Relaxed structures from a DFT study of these cases:
- HfCl4 adsorbed on a full inhibitor layer of benzoic acid (bound by PhCOOH + OH* → C7H5O2* + H2O; 5.0 per nm²) on amorphous HfO2 with 6.7 OH per nm²
- the reaction HfCl4 → HfCl3* + Cl* at a full inhibitor layer of benzoic acid (bound by PhCOOH + OH* → C7H5O2* + H2O; 5.0 per nm²) on amorphous HfO2 with 6.7 OH per nm²
- the reaction [C7H5O2]* + HfCl4 → Cl* + [C7H5O2]HfCl3* at a full inhibitor layer of benzoic acid (bound by PhCOOH + OH* → C7H5O2* + H2O; 5.0 per nm²) on amorphous HfO2 with 6.7 OH per nm²
- the reaction O-H* + HfCl4 → O-HfCl3* + HCl at a full inhibitor layer of benzoic acid (bound by PhCOOH + OH* → C7H5O2* + H2O; 5.0 per nm²) on amorphous HfO2 with 6.7 OH per nm²
- HfCl4 adsorbed on a full inhibitor layer of benzoic acid (bound by PhCOOH + OH* → C7H5O2* + H2O; 5.0 per nm²), less one molecule per cell, on amorphous HfO2 with 6.7 OH per nm²
- the reaction [C7H5O2]* + HfCl4 → Cl* + [C7H5O2]HfCl3* at a full inhibitor layer of benzoic acid (bound by PhCOOH + OH* → C7H5O2* + H2O; 5.0 per nm²), less one molecule per cell, on amorphous HfO2 with 6.7 OH per nm²
- the reaction HfCl4 → HfCl3* + Cl* at a full inhibitor layer of benzoic acid (bound by PhCOOH + OH* → C7H5O2* + H2O; 5.0 per nm²), less one molecule per cell, on amorphous HfO2 with 6.7 OH per nm²
- the reaction O-H* + HfCl4 → O-HfCl3* + HCl at a full inhibitor layer of benzoic acid (bound by PhCOOH + OH* → C7H5O2* + H2O; 5.0 per nm²), less one molecule per cell, on amorphous HfO2 with 6.7 OH per nm²

They can include metastable forms and reference structures, such as a clean host or a free molecule. Learned potentials proposed many of the starting structures, and made any amorphous part.

A slab (C35Cl4H34Hf29O68), relaxed in r2SCAN+rVV10 with the first 49 atoms held:
170
Lattice="11.0452 0 0 -0.3012 10.8186 0 0 0 35" pbc="T T F"
H 3.936 6.808 6
O 4.147 7.473 6.655
H 0.503 1.544 7.021
H 2.618 3.776 7.005
O 1.034 0.885 7.479
O 1.971 3.436 7.627
H 6.892 8.544 7.691
O 1.544 9.102 7.869
O 9.528 8.735 8.066
Hf 3.057 7.979 8.209
H 4.377 10.627 8.22
O 2.018 6.307 8.3
O 4.565 9.685 8.311
O 6.901 8.257 8.61
Hf -0.088 9.996 8.559
O 10.165 4.413 8.75
Hf 2.333 1.742 8.914
O 4.261 1.958 8.916
Hf 1.026 4.792 8.981
H 6.879 6.044 8.958
O 9.872 0.572 9.287
O 6.962 5.309 9.578
O 7.571 2.533 9.751
Hf 8.725 8.243 9.782
O 1.72 0.124 9.932
Hf 5.617 9.168 10.042
O 1.548 3.061 10.13
Hf 8.717 4.309 10.109
O 3.958 7.954 10.117
Hf 5.618 2.347 10.356
O 9.403 6.454 10.389
O 10.53 9.066 10.431
O 5.564 0.263 10.567
Hf 8.797 1.012 10.78
O 7.66 9.826 10.836
O 0.983 5.385 10.872
O 5.046 4.194 10.951
O 6.887 7.56 10.973
O 9.74 2.813 11.216
Hf 6.206 5.764 11.69
O 1.466 8.172 11.661
Hf 0.733 10.249 11.7
Hf -0.152 6.857 11.828
Hf 0.517 3.438 11.92
O 7.726 4.499 11.956
O 4.279 2.079 12.061
O 6.846 1.814 12.203
Hf 3.387 7.977 12.179
O 5.192 9.052 12.168
O 9.974 0.177 12.253
O 1.028 1.489 12.345
O 4.163 6.133 12.377
O 2.834 10.216 12.556
Hf 5.219 0.344 12.699
Hf 4.012 3.945 12.75
O 10.369 5.063 12.689
O 9.373 8.115 12.694
Hf 7.342 8.712 12.745
O 2.072 3.99 13.181
O 6.78 6.894 13.454
Hf 7.481 3.195 13.599
O 5.78 4.323 13.575
O 6.654 10.463 13.565
O 0.437 9.913 13.663
Hf 10.792 1.084 13.935
O 0.379 6.991 14.001
O 8.868 1.724 14.196
O -0.014 3.122 14.216
O 2.858 8.131 14.235
O 8.326 4.759 14.633
Hf 10.082 8.582 14.606
Hf 2.335 10.098 14.562
O 4.395 0.258 14.695
Hf 10.352 5.155 14.728
O 3.829 3.092 14.751
O 8.003 8.834 14.798
O 6.512 1.857 14.987
H 5.559 4.979 14.955
O 1.637 1.077 15.058
Hf 7.956 0.225 15.197
Hf 1.857 3.179 15.152
Hf 7.508 6.634 15.361
O 9.508 6.863 15.491
O 9.768 10.599 15.452
O 1.303 5.086 15.585
O 5.714 5.553 15.767
Hf 1.79 7.089 15.779
O 0.815 8.954 15.892
Hf 4.835 1.907 16.026
O 3.471 7.468 16.727
O 6.399 7.732 16.811
O 9.915 4.608 16.86
H 6.471 8.697 16.964
O 6.567 10.385 16.982
O 8.192 1.282 17.168
Cl 0.034 2.05 17.172
O 2.824 2.876 17.16
O 7.965 5.641 17.246
Hf 0.053 10.442 17.196
O 5.68 3.001 17.373
Hf 4.921 6.426 17.397
O 2.18 10.406 17.358
O 4.431 0.566 17.635
H 6.457 3.517 17.588
O 3.443 4.953 17.563
C 9.048 5.093 17.63
C 7.512 0.398 17.749
Cl 9.305 8.892 17.669
C 2.991 3.861 17.975
Cl 0.792 6.818 18.01
C 3.206 10.673 18.088
O 5.751 5.145 19.054
C 9.27 5.088 19.104
C 7.525 0.286 19.208
H 10.361 3.24 19.165
H 1.996 8.492 19.165
H 2.201 1.646 19.268
H 8.262 6.964 19.343
H 6.761 9.003 19.254
H 8.01 2.361 19.447
C 2.648 3.731 19.397
O 5.088 7.188 19.469
C 3.295 10.18 19.471
Cl -0.055 10.707 19.588
C 9.975 4.07 19.741
H 2.866 5.834 19.813
C 7.04 9.874 19.833
C 2.317 2.49 19.928
C 5.527 6.058 19.896
C 8.79 6.166 19.851
C 2.559 9.072 19.885
C 7.863 1.416 19.953
H 4.913 0.953 20.061
C 2.699 4.852 20.235
C 4.35 0.09 20.394
H 6.265 3.758 21.008
C 10.156 4.112 21.117
C 9.04 6.24 21.212
C 2.548 8.711 21.221
C 7.252 9.768 21.198
C 8.023 1.312 21.325
C 2.125 2.34 21.292
C 5.708 5.8 21.334
H 1.959 7.857 21.536
H 10.669 3.295 21.606
C 2.506 4.701 21.596
H 1.875 1.363 21.688
H 7.145 8.806 21.683
C 4.017 10.557 21.734
C 6.088 4.525 21.753
H 8.703 7.1 21.777
C 7.892 0.073 21.943
H 8.29 2.192 21.899
C 9.709 5.203 21.852
H 5.142 7.777 21.911
C 2.249 3.441 22.13
C 3.257 9.468 22.149
H 2.565 5.565 22.247
C 5.459 6.805 22.264
H 4.875 0.326 22.454
H 9.881 5.246 22.923
H 7.755 10.8 23.012
C 6.223 4.262 23.106
H 2.113 3.326 23.2
H 3.223 9.203 23.201
H 6.513 3.271 23.437
C 5.605 6.539 23.618
C 5.986 5.269 24.039
H 5.417 7.32 24.347
H 6.097 5.061 25.097

A slab (C35Cl4H34Hf29O68), relaxed in r2SCAN+rVV10 with the first 49 atoms held:
170
Lattice="11.0452 0 0 -0.3012 10.8186 0 0 0 35" pbc="T T F"
H 3.936 6.808 6
O 4.147 7.473 6.655
H 0.503 1.544 7.021
H 2.618 3.776 7.005
O 1.034 0.885 7.479
O 1.971 3.436 7.627
H 6.892 8.544 7.691
O 1.544 9.102 7.869
O 9.528 8.735 8.066
Hf 3.057 7.979 8.209
H 4.377 10.627 8.22
O 2.018 6.307 8.3
O 4.565 9.685 8.311
O 6.901 8.257 8.61
Hf -0.088 9.996 8.559
O 10.165 4.413 8.75
Hf 2.333 1.742 8.914
O 4.261 1.958 8.916
Hf 1.026 4.792 8.981
H 6.879 6.044 8.958
O 9.872 0.572 9.287
O 6.962 5.309 9.578
O 7.571 2.533 9.751
Hf 8.725 8.243 9.782
O 1.72 0.124 9.932
Hf 5.617 9.168 10.042
O 1.548 3.061 10.13
Hf 8.717 4.309 10.109
O 3.958 7.954 10.117
Hf 5.618 2.347 10.356
O 9.403 6.454 10.389
O 10.53 9.066 10.431
O 5.564 0.263 10.567
Hf 8.797 1.012 10.78
O 7.66 9.826 10.836
O 0.983 5.385 10.872
O 5.046 4.194 10.951
O 6.887 7.56 10.973
O 9.74 2.813 11.216
Hf 6.206 5.764 11.69
O 1.466 8.172 11.661
Hf 0.733 10.249 11.7
Hf -0.152 6.857 11.828
Hf 0.517 3.438 11.92
O 7.726 4.499 11.956
O 4.279 2.079 12.061
O 6.846 1.814 12.203
Hf 3.387 7.977 12.179
O 5.192 9.052 12.168
O 10.036 0.172 12.218
O 1.041 1.511 12.394
O 4.145 6.117 12.382
O 2.856 10.194 12.583
Hf 5.201 0.32 12.666
Hf 3.977 3.943 12.732
O 10.351 5.025 12.679
O 9.382 8.123 12.742
Hf 7.356 8.714 12.763
O 2.03 4.033 13.219
O 6.767 6.891 13.417
O 5.762 4.246 13.528
Hf 7.514 3.189 13.584
O 6.627 10.46 13.595
O 0.498 9.915 13.718
O 0.393 6.933 13.913
Hf 10.795 1.047 13.987
O 8.855 1.691 14.14
O 3.01 8.133 14.236
O -0.071 3.108 14.363
O 4.369 0.481 14.599
O 8.285 4.8 14.6
Hf 10.288 5.165 14.714
Hf 10.144 8.583 14.689
Hf 2.336 10.167 14.654
O 3.77 3.186 14.827
H 5.584 4.914 14.817
O 7.944 8.762 14.868
Hf 7.984 0.19 15.215
O 1.626 1.158 15.153
O 6.604 2.003 15.151
Hf 1.794 3.254 15.223
Hf 7.447 6.671 15.334
O 9.662 10.521 15.336
Hf 1.917 7.029 15.495
O 1.125 5.134 15.639
O 5.679 5.566 15.581
O 9.501 6.876 15.585
Hf 4.85 1.975 15.941
O 0.834 8.593 15.916
O 3.144 9.739 16.584
O 6.128 7.568 16.729
O 9.796 4.554 16.924
O 3.276 6.417 16.873
O 6.416 10.643 16.994
O 8.403 1.218 17.141
O 4.987 3.64 17.248
O 7.804 5.57 17.199
H 6.175 8.409 17.197
O 2.137 3.186 17.32
H 0.799 1.08 17.365
Hf 5.012 5.886 17.442
O 3.999 0.851 17.538
C 8.955 5.182 17.607
C 3.221 10.478 17.607
C 7.434 0.65 17.712
H 2.145 8.077 18.004
H 5.053 3.353 18.173
C 0.507 1.19 18.402
H 10.008 10.272 18.369
H 8.764 7.663 18.537
C 2.012 3.162 18.587
C 2.077 8.698 18.877
C 2.681 9.957 18.87
C 10.687 0.27 18.973
C 9.278 5.626 18.989
C 7.117 0.93 19.105
H 8.45 2.584 19.11
O 5.126 7.424 19.068
C 1.032 2.23 19.175
O 2.729 3.894 19.348
C 9.099 6.971 19.304
H 5.406 10.142 19.352
C 7.776 1.996 19.715
H 9.896 3.712 19.701
Cl 5.791 4.616 19.737
C 6.207 0.157 19.829
H 3.433 0.885 20.036
C 9.716 4.742 19.963
H 0.983 7.245 20.002
C 1.431 8.23 20.005
C 2.664 10.731 20.03
C 4.595 7.285 20.202
C 10.312 0.406 20.303
O 3.636 6.458 20.379
C 0.659 2.348 20.517
C 9.37 7.415 20.589
H 7.058 8.171 20.561
H 9.299 10.536 20.743
H 9.298 8.47 20.817
C 7.544 2.287 21.047
C 10.818 1.447 21.074
H 1.033 3.166 21.113
C 1.395 9.017 21.147
C 5.978 0.456 21.159
Hf 3.651 4.558 21.225
C 2.028 10.255 21.165
C 9.883 5.173 21.27
C 5.107 7.985 21.39
C 6.454 8.322 21.443
H 8.031 3.134 21.511
C 9.718 6.514 21.586
H 4.966 10.692 21.728
C 6.649 1.512 21.77
H 10.171 4.468 22.038
H 0.889 8.652 22.035
H 2.316 0.044 22.059
H 10.513 1.558 22.108
Cl 3.515 2.352 22.109
Cl 1.772 5.319 22.456
H 3.273 7.816 22.492
C 4.304 8.138 22.523
H 9.882 6.855 22.601
C 7.005 8.792 22.625
H 8.063 9.024 22.678
H 6.443 1.748 22.806
Cl 5.238 5.06 22.924
C 4.843 8.667 23.683
C 6.199 8.98 23.74
H 4.218 8.797 24.558
H 6.627 9.36 24.659
